clean (001) surface of InAs in the β2(2×4) structure, reaction Si2H6(g) → SiH3* + SiH3* (dissociative adsorption) at the two atoms of one dimer (bare As and bare As), top-dimer site, 2.96 nm² simulation cell by r²SCAN+rVV10 → length of the new Si-As bond in the product (shorter of two) 2.34 Å, length of the new Si-As bond in the product (longer of two) 2.37 Å